First-principles data

## TlPbF3 (space group Pm-3m), (210) surface, another cut
r²SCAN+rVV10 results
remark: perhaps lowered by a distortion
specific surface energy: 0.01 J/m^2